Simulation summary

| Crystal | System | Functional | Remark | Result |
|---|---|---|---|---|
| a-MoO3 surface (4.1 OH nm⁻²) representing the native oxide of molybdenum | reaction O-H* + MoOF4 → O-MoOF3* + HF, A = 1.46 nm², P = 10 Pa | transition-state theory on optB88-vdW//r²SCAN+rVV10 | r2SCAN+rVV10 missed its lab check on sticking probabilities; a lower path may exist; from a constrained structure, not a true saddle; one patch of a glass that a learned potential made; other bonds change too; the product isn't quite the equation's; with estimated vibrations | log10 of the net rate per site in s⁻¹, ignoring competing reactions (150 °C) 2.0; log10 of the net rate per site in s⁻¹, ignoring competing reactions (250 °C) 2.2; log10 of the net rate per site in s⁻¹, ignoring competing reactions (350 °C) 2.2; log10 of the net rate per site in s⁻¹, ignoring competing reactions (450 °C) 2.1 |
| a-Ta2O5 with a surface OH coverage of 4.7 per nm² | reaction O-H* + MoF6 → O-MoF5* + HF, A = 1.27 nm², P = 10 Pa | transition-state theory on rev-vdW-DF2//r²SCAN+rVV10 | this method missed its lab check on sticking probabilities; a lower path may exist; a proton moves first, over the path's highest saddle; includes a surface proton's move; one patch of a glass that a learned potential made; other bonds change too; the slab has a lower form | log10 of the net rate per site in s⁻¹, ignoring competing reactions (150 °C) 4.2; log10 of the net rate per site in s⁻¹, ignoring competing reactions (250 °C) 4.1; log10 of the net rate per site in s⁻¹, ignoring competing reactions (350 °C) 3.6; log10 of the net rate per site in s⁻¹, ignoring competing reactions (450 °C) 3.0 |
| disordered RuO2 adlayer on Ru(0001) with surface OH coverage of 3.8 per nm² (model of native RuOx on Ru) | reaction O-H* + Hf(NMe2)4 → O-Hf(NMe2)3* + HNMe2 (Hf(NMe2)4 = tetrakis(dimethylamido)hafnium) at a full inhibitor layer of acetic acid (bound by AcOH + OH* → C2H3O2* + H2O; 3.8 per nm²), less one molecule per cell,, A = 1.57 nm², P = 10 Pa | transition-state theory on r²SCAN+rVV10 | not checked against measurements; from a constrained structure, not a true saddle; one patch of a glass that a learned potential made; other bonds change too; the reference layer relaxed to a lower form; with estimated vibrations | log10 of the net rate per site in s⁻¹, ignoring competing reactions (150 °C) 4.1; log10 of the net rate per site in s⁻¹, ignoring competing reactions (250 °C) 4.1; log10 of the net rate per site in s⁻¹, ignoring competing reactions (350 °C) 4.0 |
| amorphous SiO2 with 4.1 OH per nm² | reaction O-H* + Mo(C6H6)2 → O-Mo(C6H6)(C6H6·H)* at a full inhibitor layer of (dimethylamino)trimethylsilane (bound by SiMe3(NMe2) + H* → SiC3H9* + C2H7N; 2.8 per nm²), 1.45 nm² cell, gas at 10 Pa | transition-state theory on r²SCAN+rVV10 | not checked against measurements; a spectator ligand has slipped on or left its metal; a structure isn't fully relaxed; one patch of a glass that a learned potential made; the product can fall back, so it assumes a further step that takes 1 s; the slab has a lower form; with estimated vibrations | log10 of the net rate per site in s⁻¹, ignoring competing reactions (150 °C) -34.5; log10 of the net rate per site in s⁻¹, ignoring competing reactions (250 °C) -30.5; log10 of the net rate per site in s⁻¹, ignoring competing reactions (350 °C) -27.9 |